PBEsol+U predicts that scheelite-type HfSiO4 (I41/a, #88) has a ⟨ε∞⟩ of 4.327, a long-wavelength index of refraction (isotropic average) of 2.080 and a birefringence Δn (ne − no) of -0.015. As measured, HfSiO4 (phase not stated) has an electronic permittivity of 3.8.
DFT-PBEsol predicts that monoclinic SrZrO3 (C2/m, #12) has a ⟨ε∞⟩ of 4.079 and a long-wavelength index of refraction (isotropic average) of 2.020.
DFT-r2SCAN predicts that BeCu2Br3Cl (Cm) has a ⟨ε∞⟩ of 3.849 and a long-wavelength index of refraction (isotropic average) of 1.962.
DFT-r2SCAN predicts that hexagonal NaO (P-6m2, #187) has a ⟨ε∞⟩ of 2.418 and a long-wavelength index of refraction (isotropic average) of 1.555.
DFT-PBEsol predicts that Ba2ZrPdO6 (Fm-3m) (remark: doubtful) has a ⟨ε∞⟩ of 6.943 and a long-wavelength index of refraction (isotropic average) of 2.635.
DFT-r2SCAN predicts that ilmenite-type CaSnO3 has a ⟨ε∞⟩ of 3.579 and a long-wavelength index of refraction (isotropic average) of 1.892.
DFT-PBEsol gives rhombohedral CaGa4P4S (R3m, #160) (remark: doubtful) a ⟨ε∞⟩ of 9.538 and a long-wavelength index of refraction (isotropic average) of 3.088.
DFT-r2SCAN predicts that tetragonal AgPN2 (I-42d, #122) has a ⟨ε∞⟩ of 5.516, a long-wavelength index of refraction (isotropic average) of 2.349 and a birefringence Δn (ne − no) of -0.056.
DFT-PBEsol gives LiVF6 (C2/m) (+2.4% uniaxial strain along [001]) a ⟨ε∞⟩ of 2.373, a long-wavelength index of refraction (isotropic average) of 1.540 and a softest optical mode frequency at q = 0 (negative if unstable) of -27.41 cm⁻¹.
r2SCAN+D3(BJ)-ATM predicts that NaAg3ZrSe4 (P-43m) has a ⟨ε∞⟩ of 5.224, a long-wavelength index of refraction (isotropic average) of 2.286 and a birefringence Δn (ne − no) of 0.000.
DFT-PBEsol predicts that hexagonal LiSr2AgP2 (P-6m2, #187) (remark: doubtful) has a ⟨ε∞⟩ of 11.24 and a long-wavelength index of refraction (isotropic average) of 3.352.
PBEsol+U predicts that tetragonal Cs2TlVSe4 (I-42m, #121) has a ⟨ε∞⟩ of 5.491 and a long-wavelength index of refraction (isotropic average) of 2.343.
r2SCAN+D4 gives HP-Bi2O3 (P31c) (+0.8% biaxial strain in the (0001) plane) a ⟨ε∞⟩ of 6.271, a long-wavelength index of refraction (isotropic average) of 2.504 and a birefringence Δn (ne − no) of 0.046. In the lab, unstrained Bi2O3 (P21/c) shows a refractive index of 2.45 (at 589 nm).
AK13 predicts that triclinic SnHfSiGeO7 (P1, #1) ([001] axis strained by -3.6%, remaining dimensions unchanged) has a ⟨ε∞⟩ of 3.741 and a long-wavelength index of refraction (isotropic average) of 1.934.
DFT-r2SCAN predicts that tetragonal InP (P42/mnm, #136) (remark: doubtful) has a ⟨ε∞⟩ of 8.968 and a long-wavelength index of refraction (isotropic average) of 2.995. As measured, InP (F-43m) has a refractive index of 3.37. As measured, InP (zincblende, F-43m) has an electronic permittivity of 9.61 (from oscillator fit, infrared reflectance).
DFT-PBEsol gives monoclinic CsKPdI3Cl (Pm, #6) (remark: doubtful) a ⟨ε∞⟩ of 3.582 and a long-wavelength index of refraction (isotropic average) of 1.893.